Calculated properties

HSE06 predicts that GeZr3SnO10 (R3m) has a calculated bandgap of 2.98 eV.

PBEsol gives BeHgSiSe4 (I-4) a lowest zone-center optical phonon frequency (negative if imaginary) of 53.01 cm^-1.

PBEsol gives Ba$_4$Li$_8$SnBiAs$_6$ (#121) a ΔE$_f$ of -0.79 eV/atom.

SevenNet-l3i5 (machine-learned potential) predicts that BeHg$_4$Se$_3$Te$_2$ (#44) (remark: without LO-TO splitting) has a top zone-centre optical mode of 409 cm^-1.

HSE06 predicts that Pd$_3$Al (#194) (remark: without LO-TO splitting) has a top zone-centre optical mode of 240 cm^-1.

r2SCAN predicts that Ca$_4$AsS$_2$Cl (#139) has a volume per atom of 24.5 Å3/atom.

r2SCAN+rVV10 predicts that Ba$_2$SnGeO$_6$ (#123) (fixed Ba$_2$SnPbO$_6$ cell) has an average DOS within approximately ±0.2 eV of the Fermi level of 0.243 states/eV per atom.

r2SCAN+D3(BJ) gives triclinic rubrene (C$_{42}$H$_{28}$) (#2) (remark: doubtful: the cell isn't fully relaxed) a hole conductivity effective mass (directional harmonic mean) of 2.373 m0.

OFR2 gives Co$_2$NiAg$_3$ (#156) (biaxially strained by -1% in the (0001) plane) a magnetic moment of 0.70 μ_B/atom.

HSE06 predicts that NiTlSe (#12) (remark: doubtful: it relaxed to a cell whose proportions differ from the given one's by over 8%) has a ΔE$_f$ of -0.32 eV/atom.

r2SCAN+rVV10+SOC predicts that La$_2$AgAuSn$_4$ (#38) has a volume per atom of 25.4 Å3/atom.

HSE06 predicts that RaCr$_2$Bi$_2$ (#139) (biaxially strained by +1% in the (110) plane) has an average DOS within approximately ±0.2 eV of the Fermi level of 0.339 states/eV per atom and a max. atomic spin moment m$_s$ of 3.951 μ_B.

MACE-MPA-0 (machine-learned potential) predicts that Ca2LaYIn4Si4 (C2/m) (remark: without LO-TO splitting) has a top zone-centre optical mode of 298 cm^-1.

r2SCAN+SOC gives Nb$_4$Ta$_3$Mo$_2$ (#164) (4 GPa) (remark: doubtful) an average DOS within approximately ±0.2 eV of the Fermi level of 0.975 states/eV per atom.

r2SCAN gives Cs3SnSb3 (Cm) a volume per atom of 45.5 Å3/atom.

HSE06 predicts that CsTlMg$_2$Sb$_2$ (#164) has a calculated bandgap of 0.48 eV.